compound & space group & method & estimated lowest 4f→5d absorption energy of Ce³⁺ [eV] \\
\hline
Ca1 Li1 Mg2 N4 Sc1 Sr1 & #11 & r2SCAN+U ΔSCF, scaled to measurement & 1.66 \\